Computed values

Within HSE06 ΔSCF, an Al atom (bonded to 4 O at 1.73 to 1.81 Å; 2.2 Å from the defect's centre; 2.6 Å into the amorphous Al2O3 from the interface at the Ga face (0001) of Al0.25Ga0.75N) at an O vacancy (charge +2; 3.0 Å into the amorphous Al2O3 from the interface at the Ga face (0001) of Al0.25Ga0.75N) in a stack of (0001) Al0.25Ga0.75N capped with Al2O3 (remark: atoms' shifts narrowly missed their lab check; one small model of the interface; the glass has partly ordered; the frozen core made Al's shifts 12% off in test molecules) is found to have an Al 2p CLS vs. the same atom with the defect absent of 1.15 eV.

An Al atom (bonded to 4 O at 1.73 to 1.85 Å; 2.5 Å from the defect's centre; 5.1 Å into the amorphous Al2O3 from the interface) at an O vacancy with added F (charge +1; 5.1 Å into the amorphous Al2O3 from the interface) in a stack of amorphous Al2O3/amorphous In3GaZn2O8 heterostructure was studied in HSE06 ΔSCF (remark: atoms' shifts narrowly missed their lab check; one small model of the interface; the frozen core made Al's shifts 12% off in test molecules), where its Al 2p CLS vs. the same atom with the defect absent equals 0.69 eV.

Within r2SCAN ΔSCF, a substitutional nitrogen atom complexed with a substitutional aluminum atom (NC–AlC) in carbon [Fd-3m] (charge -2, atom: Al with 1 N at 1.68 Å and 3 C at 1.78 to 1.87 Å, part of the defect) (remark: such values missed their lab check, which had only other elements; one k-point can split like atoms by about 0.3 eV) is found to have a ΔEB(Al 2p) relative to Al_C (q = -1) of -0.43 eV, an initial-state contribution to the Al 2p core-level shift relative to substitutional Al on the C site in charge state -1 of -0.45 eV and a core-hole screening contribution to the Al 2p binding-energy shift with respect to substitutional Al_C with charge -1 of 0.02 eV.

Within r2SCAN ΔSCF, Al on Zn's site next to interstitial H in zinc-blende ZnS [F-43m] (charge 0, atom: Al with 1 H at 1.64 Å and 4 S at 2.32 to 2.56 Å, part of the defect) (remark: such values missed their lab check, which had only other elements) is found to have a ΔEB(Al 2p) relative to Al_Zn (q = +1) of -1.08 eV, an initial-state contribution to the Al 2p core-level shift relative to substitutional Al on the Zn site in charge state +1 of -1.03 eV and a core-hole screening contribution to the Al 2p binding-energy shift with respect to substitutional Al_Zn with charge +1 of -0.05 eV.

Sc on Al's site next to interstitial H in wurtzite AlN [P63mc] (charge +1, atom: Al with 4 N at 1.85 to 1.96 Å, 2.0 Å from the defect) was studied in r2SCAN ΔSCF (remark: such values missed their lab check, which had only other elements), where its ΔBE(Al 2p) vs. defect-free bulk equals 0.87 eV, its initial-state term of ΔEB(Al 2p) (defective minus perfect crystal) equals 0.89 eV and its core-hole screening component of the aluminum 2p XPS chemical shift vs. the defect-free crystal equals -0.02 eV.

Within PBEsol ΔSCF on r2SCAN geometries, a magnesium substitutional on titanium complexed with an aluminum substitutional on titanium (MgTi–AlTi) in rutile (titanium dioxide) (charge -3, atom: Al with 6 O at 1.87 to 1.95 Å, part of the defect) (remark: such values missed their lab check, which had only other elements) is found to have a ΔEB(Al 2p) relative to Al_Ti (q = -1) of -0.10 eV.

Within r2SCAN ΔSCF on HSE06 geometries, an Al atom (bonded to 1 H at 1.76 Å and 4 O at 1.78 to 1.96 Å; bonded to the added H; 1.6 Å into the amorphous Al2O3 from the interface at the Si face (0001) of 4H-SiC) at interstitial H (charge -1; 2.8 Å into the amorphous Al2O3 from the interface at the Si face (0001) of 4H-SiC) in a stack of Al2O3/4H-SiC(0001) (remark: atoms' shifts narrowly missed their lab check; one small model of the interface; includes a wider rearrangement of the stack; atoms move off their sites; the frozen core made Al's shifts 12% off in test molecules) is found to have an Al 2p binding energy shift relative to the average inside the defect-free amorphous Al2O3 of -0.97 eV.

A nitrogen-on-boron antisite defect complexed with an aluminum substitutional on boron (NB–AlB) in hexagonal boron nitride (at the measured lattice, charge 0, atom: Al with 4 N at 1.75 to 2.08 Å, part of the defect) was studied in HSE06 ΔSCF on r2SCAN geometries (remark: such values missed their lab check, which had only other elements), where its ΔEB(Al 2p) relative to Al_B (q = 0) equals 0.17 eV.

Within HSE06 ΔSCF on r2SCAN geometries, a copper substitutional on zinc complexed with an aluminum substitutional on zinc (CuZn–AlZn) in zincite (zinc oxide) (charge 0, atom: Al with 4 O at 1.75 to 1.80 Å, part of the defect) (remark: such values missed their lab check, which had only other elements) is found to have a ΔEB(Al 2p) relative to Al_Zn (q = +1) of -0.66 eV.

Within r2SCAN ΔSCF, Al on Sc's site next to interstitial H in cubic Sc2O3 [Ia-3] (charge +1, on the Sc site with 6 O at 2.12 Å, atom: Al with 6 O at 1.88 to 2.06 Å, part of the defect) (remark: such values missed their lab check, which had only other elements) is found to have a ΔEB(Al 2p) relative to Al_Sc (q = 0) of 0.32 eV, an initial-state contribution to the Al 2p core-level shift relative to substitutional Al on the Sc site in charge state 0 of 0.30 eV and a core-hole screening contribution to the Al 2p binding-energy shift with respect to substitutional Al_Sc with charge 0 of 0.02 eV.

Within PBEsol ΔSCF on r2SCAN geometries, an Al atom (bonded to 4 O at 1.83 to 1.92 Å and 1 W at 3.22 Å; 2.0 Å from the defect's centre; 2.8 Å into the amorphous Al2O3 from the electrode's outer plane) at an O vacancy (1.4 Å outside the electrode's outer plane) in a stack of amorphous Al2O3 capacitor with W(110) electrodes and 6.2 excess O atoms per nm² (remark: atoms' shifts narrowly missed their lab check; one small model of the interface; the stack has a lower, rebuilt form; the frozen core made Al's shifts 12% off in test molecules) is found to have an Al 2p CLS vs. the same atom with the defect absent of -0.54 eV, an initial-state Al 2p binding energy shift relative to the same atom in the defect-free structure of -0.07 eV and an Al 2p chemical shift due to final-state effects, relative to the same atom in the defect-free system of -0.47 eV.

Within LAK ΔSCF on r2SCAN geometries, an added Al atom (bonded to 4 O at 1.74 to 1.81 Å; 2.9 Å into the amorphous HfO2 from the electrode's outer plane) at Al on Hf's site (2.9 Å into the amorphous HfO2 from the electrode's outer plane) in a stack of Ti3AlC(001)/amorphous HfO2/Ti3AlC(001) (remark: atoms' shifts narrowly missed their lab check; one small model of the interface; includes a wider rearrangement of the stack; the stack's own moments are left out; the frozen core made Al's shifts 12% off in test molecules) is found to have a ΔEB(Al 2p) relative to the electrode-interior average without the defect of 3.45 eV.

A lanthanum substitutional on zirconium complexed with an aluminum substitutional on hafnium (LaZr–AlHf) in HZO [Pc] (polar orthorhombic phase, Hf and Zr in alternate (001) planes, charge -2, atom: Al with 5 O at 1.82 to 2.01 Å, part of the defect) was studied in PBEsol ΔSCF on r2SCAN geometries (remark: such values missed their lab check, which had only other elements), where its ΔEB(Al 2p) relative to Al_Hf (q = -1) equals -0.23 eV.

Within HSE06 ΔSCF on r2SCAN geometries, hydrogen in an interstitial position complexed with an arsenic vacancy (H_i–V_As) in zinc-blende aluminum arsenide [F-43m] (charge -2, atom: Al with 1 H at 1.84 Å, 2 Al at 2.66 to 2.67 Å and 3 As at 2.67 to 2.92 Å, part of the defect) (remark: such values missed their lab check, which had only other elements; one k-point can split like atoms by about 0.3 eV) is found to have a ΔBE(Al 2p) vs. defect-free bulk of -1.05 eV.

An Al atom (bonded to 4 O at 1.74 to 1.80 Å; 2.5 Å from the defect's centre; 1.6 Å into the amorphous Al2O3 from the interface at the N face (000-1) of GaN) at an N vacancy (charge +3; 0.9 Å into the GaN from the interface at the N face (000-1) of GaN) in a stack of Al2O3 on GaN(0001) was studied in PBEsol ΔSCF on HSE06 geometries (remark: atoms' shifts narrowly missed their lab check; one small model of the interface; the glass has partly ordered; the frozen core made Al's shifts 12% off in test molecules), where its Al 2p CLS vs. the same atom with the defect absent equals 1.25 eV, its initial-state Al 2p binding energy shift relative to the same atom in the defect-free structure equals 1.03 eV and its Al 2p chemical shift due to final-state effects, relative to the same atom in the defect-free system equals 0.22 eV.

Within HSE06 ΔSCF, an Al atom (bonded to 5 O at 1.81 to 2.11 Å; 2.0 Å from the defect's centre; 2.5 Å into the amorphous Al2O3 from the interface) at an O vacancy (charge 0; 1.9 Å into the amorphous Al2O3 from the interface) in a stack of amorphous Al2O3/amorphous InGa3Zn2O8 heterostructure (remark: atoms' shifts narrowly missed their lab check; one small model of the interface; the frozen core made Al's shifts 12% off in test molecules) is found to have an Al 2p binding energy shift relative to the average inside the defect-free amorphous Al2O3 of 0.79 eV.